Relaxed structures from a DFT study of the reaction AlH(CH3)2* → AlH(CH3)* + CH3* on Al/Ni-terminated NiAl(110) precovered with 7.5 CH3 per nm²

They can include metastable forms and reference structures, such as a clean host or a free molecule. Learned potentials proposed many of the starting structures, and made any amorphous part.

A slab (Al32C7H21Ni32), relaxed in rev-vdW-DF2 with the first 32 atoms held:
92
Lattice="9.9787 0 0 -3.3262 9.408 0 0 0 22.5" pbc="T T F"
Ni 0 0 6
Al 2.495 0 6
Ni 4.989 0 6
Al 7.484 0 6
Al -0.832 2.352 6
Ni 1.663 2.352 6
Al 4.158 2.352 6
Ni 6.652 2.352 6
Ni -1.663 4.704 6
Al 0.832 4.704 6
Ni 3.326 4.704 6
Al 5.821 4.704 6
Al -2.495 7.056 6
Ni 0 7.056 6
Al 2.495 7.056 6
Ni 4.989 7.056 6
Al 0.832 1.176 8.037
Ni 3.326 1.176 8.037
Al 5.821 1.176 8.037
Ni 8.316 1.176 8.037
Ni 0 3.528 8.037
Al 2.495 3.528 8.037
Ni 4.989 3.528 8.037
Al 7.484 3.528 8.037
Al -0.832 5.88 8.037
Ni 1.663 5.88 8.037
Al 4.158 5.88 8.037
Ni 6.653 5.88 8.037
Ni -1.663 8.232 8.037
Al 0.832 8.232 8.037
Ni 3.326 8.232 8.037
Al 5.821 8.232 8.037
Al 2.474 0.014 10.027
Al -0.827 2.349 9.97
Al 4.143 2.353 10.001
Ni 6.646 2.352 10.007
Ni -1.666 4.71 10.007
Al 2.528 7.032 10.005
Ni 0.007 7.065 10.007
Al 7.478 7.069 10.001
Ni 1.657 9.399 10.008
Ni 1.681 2.406 10.118
Al 0.86 4.702 10.099
Al 5.787 4.728 10.126
Al 4.169 9.381 10.1
Ni 6.607 9.374 10.119
Ni 3.333 4.691 10.308
Ni 5.004 7.054 10.307
Al 0.899 1.129 12.027
Al 5.881 1.107 12
Ni 3.345 1.158 11.958
Ni 8.351 1.33 11.954
Ni 4.909 3.313 12.002
Ni -0.132 3.446 11.952
Al 7.383 3.599 11.985
Al -0.747 5.847 12
Ni 1.705 5.994 11.995
Ni 6.828 6.026 12.001
Ni -1.64 8.22 11.958
Ni 3.232 8.154 11.995
Al 0.784 8.265 12.019
Al 2.355 3.554 12.409
Al 4.302 5.778 12.395
Al 5.75 8.355 12.408
C 4.86 1.928 13.702
C 8.485 2.819 13.673
C -1.863 6.532 13.703
C 1.911 7.468 13.683
H 1.858 6.418 14.047
H 2.883 7.869 14.046
H 3.911 1.48 14.059
H 8.406 1.788 14.069
H 4.892 2.968 14.089
H -0.547 3.239 14.066
H 7.145 6.156 14.087
H -1.757 7.576 14.061
H 5.666 1.389 14.244
H 7.683 3.387 14.195
H -1.088 5.95 14.245
H 1.133 8.018 14.253
C 1.992 3.35 14.42
C 4.487 5.646 14.421
C 5.822 8.766 14.419
H 9.829 0.202 14.622
H 1.422 2.427 14.623
H 5.356 5.028 14.7
H 1.395 4.196 14.8
H 4.825 9.048 14.799
H 3.6 5.194 14.88
H 4.627 6.634 14.877
H 2.909 3.292 15.023
H 6.18 7.92 15.021
